Computed values

r2SCAN+rVV10 gives monoclinic Nb2TiSe6 in C2/m a density of states at the Fermi level of 0.56 per eV per atom.
r2SCAN meta-GGA predicts that Ti2NbPtN in P4/mmm has a density of states at the Fermi level of 0.57 per eV per atom.
r2SCAN meta-GGA gives orthorhombic GaV12As3 in Pmmm a density of states at the Fermi level of 1.01 per eV per atom.
r2SCAN meta-GGA gives Ti3TaIr2 in P4/mmm a density of states at the Fermi level of 0.66 per eV per atom.
r2SCAN meta-GGA predicts that cubic Rh7Ge in Fm-3m has a density of states at the Fermi level of 0.87 per eV per atom.
r2SCAN meta-GGA gives tetragonal Mg4Sc5Y in P4/mmm a density of states at the Fermi level of 0.96 per eV per atom.
r2SCAN meta-GGA predicts that orthorhombic In5AgLa6 in Cmmm has a density of states at the Fermi level of 0.82 per eV per atom.
r2SCAN meta-GGA gives monoclinic Ga2Au7Ca2 in C2/m a density of states at the Fermi level of 0.34 per eV per atom.
r2SCAN meta-GGA predicts that monoclinic Cu4Mg7La3 in C2/m has a density of states at the Fermi level of 0.71 per eV per atom.
r2SCAN meta-GGA gives cubic Au2MgY in Fm-3m a density of states at the Fermi level of 0.47 per eV per atom.
r2SCAN meta-GGA gives hexagonal ordered ScAs0.5P0.5 in P63/mmc a density of states at the Fermi level of 0.12 per eV per atom.
r2SCAN meta-GGA gives tetragonal ScLaSi in I4/mmm a density of states at the Fermi level of 0.55 per eV per atom.
r2SCAN meta-GGA gives monoclinic AlAu3Ag in P21/c a density of states at the Fermi level of 0.28 per eV per atom.
r2SCAN meta-GGA gives triclinic Rh4Li8O11 in P1 a density of states at the Fermi level of 0.24 per eV per atom.
r2SCAN meta-GGA gives orthorhombic CuRhSc3 in Cmcm a density of states at the Fermi level of 0.70 per eV per atom.
r2SCAN meta-GGA gives tetragonal GaRhNiTi in I-4m2 a density of states at the Fermi level of 0.21 per eV per atom.
r2SCAN meta-GGA gives Eu3Mg5Si5 in Pnma a density of states at the Fermi level of 0.14 per eV per atom.
r2SCAN meta-GGA gives orthorhombic PdNi4 in Immm a density of states at the Fermi level of 1.20 per eV per atom.
r2SCAN meta-GGA predicts that tetragonal CuNi4Cr in P4/mmm has a density of states at the Fermi level of 1.07 per eV per atom.
r2SCAN meta-GGA gives Sc6CoAl2 in P-62m a density of states at the Fermi level of 0.55 per eV per atom.
r2SCAN meta-GGA gives cubic Cr4WNb in F-43m a density of states at the Fermi level of 1.19 per eV per atom.
r2SCAN meta-GGA predicts that LaTiSn in P4/nmm has a density of states at the Fermi level of 0.61 per eV per atom.
r2SCAN meta-GGA gives tetragonal Ir3RuCa2Si4 in P-4m2 a density of states at the Fermi level of 0.41 per eV per atom.
r2SCAN meta-GGA gives Sr3Zn4Al4 in I-43m a density of states at the Fermi level of 0.40 per eV per atom.